r²SCAN+D3(BJ) run on ordered PtS₀.₈Se₀.₆Te₀.₆ in P1, #1, neutral platinum vacancy (V_{Pt}) (next to 2 S, 2 Se and 2 Te), 30-atom supercell, referenced to the pure elements (remark: doubtful: the cell, or its vacuum, may be too small for this result) finished: defect formation enthalpy ΔHf = 2.21 eV
DFT (r2SCAN) run on Ag1 Cr1 S4 Ti1 in P2, #3, neutral chromium antisite on the titanium site (Cr_{Ti}) (site 1 of 2), 28-atom supercell, referenced to the pure elements finished: defect formation enthalpy ΔHf = 2.13 eV
DFT (r2SCAN) run on In1 La2 Pd3 Sn4 in P4̄m2, #115, neutral indium antisite on the tin site (In_{Sn}) (site 1 of 3), 30-atom supercell, referenced to the pure elements finished: defect formation enthalpy ΔHf = -0.04 eV
DFT (LDA) run on S2 Se2 Ta1 W1 in P3m1, #156, neutral sulfur antisite on the selenium site (S_{Se}) (next to 3 W), 24-atom supercell, referenced to the pure elements finished: defect formation enthalpy ΔHf = -0.81 eV